DFT results

With SevenNet-l3i5 (machine-learned potential), we obtain for a (10-10) slab of TaWCo4 (P-3m1) (film 4.0 angstroms in thickness) a surface energy of 2.53 J/m².

With r²SCAN+rVV10, we obtain for a (001) slab of Ti8In (I4/mmm) (film 7.8 angstroms in thickness) a surface energy of 2.02 J/m².

With PBEsol, we obtain for a (010) slab of FrCuAs (C2/m) (film 4.1 angstroms in thickness) a surface energy of 0.62 J/m².

With HISS, we obtain for a (11-20) slab of Ti4AuZnC2 (P-6m2) (film 6.1 angstroms in thickness) (remark: doubtful: it includes the strain energy of another functional's geometry) a surface energy of 2.31 J/m².

With PBEsol, we obtain for a (11-20) slab of MnFe2Ni (P-6m2) (film 3.7 angstroms in thickness) a surface energy of 3.03 J/m².

With r2SCAN, we obtain for a (101) slab of Hf3Mn2Pd (P4/mmm) (film 9.0 angstroms in thickness) a surface energy of 1.87 J/m².

Calculations on a (001) slab of Sc4O5 (I4/m) (film 8.6 angstroms in thickness) with BEEF-vdW (remark: doubtful: it includes the strain energy of another functional's geometry) yield a surface energy of 0.85 J/m².

With r2SCAN, we obtain for a (110) slab of TiPd2Zn3 (P4mm) (film 6.7 angstroms in thickness) a surface energy of 1.27 J/m².

With r2SCAN, we obtain for a (010) slab of orthorhombic ytterbium trifluoride (film 6.8 angstroms in thickness) a surface energy of 0.60 J/m².

Calculations on a (11-20) slab of Mn4AlC2As (P-6m2) (film 7.3 angstroms in thickness) with LDA (remark: doubtful: it includes the strain energy of another functional's geometry) yield a surface energy of 2.31 J/m².

Calculations on a (100) slab of Hf2IrSi2 (Immm) (film 7.5 angstroms in thickness) with HSE12+SOC (remark: doubtful: it includes the strain energy of another functional's geometry) yield a surface energy of 2.78 J/m².

Calculations on the (100) surface of IrAsTe (Pmn21) (13.8 Å film) with HSE06 (remark: doubtful: it includes the strain energy of another functional's geometry) yield a surface energy of 1.48 J/m².

With r2SCAN, we obtain for a (10-10) slab of delafossite copper gallium oxide (film 6.9 angstroms in thickness) a surface energy of 1.95 J/m².

Calculations on the (101) surface of Co2PtNi2Al5 (P4/mmm) (5.5 Å film) with PBEsol yield a surface energy of 2.43 J/m².

With HSE06, we obtain for a (010) slab of Zr2TiIr2In3 (Amm2) (film 12.9 angstroms in thickness) (remark: doubtful: it includes the strain energy of another functional's geometry) a surface energy of 1.90 J/m².

Calculations on a (001) slab of MgNiO3 (Pnma) (film 4.9 angstroms in thickness) with PET-OMat-S (machine-learned potential) yield a surface energy of 0.92 J/m².

Calculations on a (100) slab of Rh2In2Sn (P4/mbm) (film 10.6 angstroms in thickness) with MACE-MPA-0 (machine-learned potential) yield a surface energy of 0.81 J/m².

With EAM (force field), we obtain for the (110) surface of Co4PdNi (Amm2) (4.3 Å film) a surface energy of 2.06 J/m².

Calculations on a (11-20) slab of AgCu (R-3m) (film 6.9 angstroms in thickness) with PET-MAD-S 1.6 (machine-learned potential) yield a surface energy of 1.26 J/m².

Calculations on a (100) slab of Ti3MoN2 (C2/m) (film 4.2 angstroms in thickness) with r2SCAN yield a surface energy of 1.68 J/m².

With r²SCAN+D4, we obtain for a (10-10) slab of LaAg2Zn (R-3m) (film 7.9 angstroms in thickness) (remark: doubtful: the cells may differ in a second way, such as a distortion that only some of them made, so their differences needn't come from the stated change) a surface energy of 0.97 J/m².

With LDA, we obtain for a (100) slab of MgZn2S2Te (Imm2) (film 8.0 angstroms in thickness) (remark: doubtful: it includes the strain energy of another functional's geometry) a surface energy of 0.49 J/m².

With PBEsol, we obtain for a (10-10) slab of ScAuSn (P6_3mc) (film 11.8 angstroms in thickness) a surface energy of 1.50 J/m².

With r2SCAN, we obtain for a (010) slab of Hg3S2Te (Cc) (film 19.4 angstroms in thickness) a surface energy of 0.17 J/m².